crystal, space group, functional, remark, bandgap calculated with spin–orbit coupling (SOC) [eV]
WAl2, P6422, r2SCAN, -, 0.00
Ta-W compound TaW₇, P4/mmm, r2SCAN, -, 0.00
PuGe2, I41/amd, r2SCAN, -, 0.00
Pd2InS3, P-3m1, HSE06, -, 0.00
V-Pd-Hg compound VPd₆Hg, P4/mmm, r2SCAN, -, 0.00
Sr-Hg compound SrHg₂, Imma, r2SCAN, -, 0.00
iridium germanide (Ir₃Ge₄), Pnma, r2SCAN, -, 0.00
HfMo7, Im-3m, r2SCAN, -, 0.00
strontium iron tungsten oxide (Sr₂FeWO₆), P1̄, HSE06, -, 1.97
Ho-Pd-Sn compound HoPdSn, Pnma, r2SCAN, 4f levels left out, 0.00
Ti₄SnSbN₂, P6̄m2, r2SCAN, -, 0.00
calcium platinum gallium arsenide (Ca₂Pt₄Ga₃As), P4̄m2, r2SCAN, -, 0.00
magnesium silver gold arsenide (Mg₂AgAuAs₂), Pm, r2SCAN, -, 0.00
Sr2YPd3Sb4, P-4m2, r2SCAN+rVV10, -, 0.00
NiPtO2, R-3m, r2SCAN+U, -, 0.00
barium zirconium titanium oxide (Ba₈ZrTi₇O₂₄), I4mm, HSE06, -, 3.34
cesium lanthanum plutonium sulfide (Cs₄La₃PuS₈), R3̄m, r2SCAN+rVV10, -, 0.82
MnAuGa, P-6m2, r2SCAN, -, 0.00
MgIr3B, R-3m, r2SCAN, -, 0.00
rubidium nickel plutonium selenide (RbNiPu₂Se₄), Cmcm, r2SCAN+rVV10, -, 0.00
Hf-Co-Zn compound Hf₄Co₂Zn₅, P2/m, r2SCAN, -, 0.00
LaAu2ZnGe, I-4m2, r2SCAN, -, 0.00
Pd-Au-Al compound Pd₂AuAl₃, P4/mmm, r2SCAN, -, 0.00
Cs₄FeSbCl₁₂, P4/mmm, r2SCAN+U+rVV10, -, 0.97
Zr3AsTe3, P21/m, HSE06, -, 0.00
Pd-Ag-Au compound Pd₂AgAu₉, P4/mmm, r2SCAN, -, 0.00
Zr6FeSn2, P-62m, r2SCAN, -, 0.00
Ta₃AsSe₃, P6₃/m, HSE06, -, 0.00
dysprosium cobalt telluride (Dy₆CoTe₂), P6̄2m, r2SCAN+rVV10, 4f levels left out, 0.00
Pd-Pt-Zn compound PdPt₄Zn₅, P4/mmm, r2SCAN, -, 0.00
Co-Pd-Pt compound Co₂PdPt₃, P3̄m1, r2SCAN, -, 0.00
La-Ni-Pt compound LaNiPt, P6̄m2, r2SCAN, -, 0.00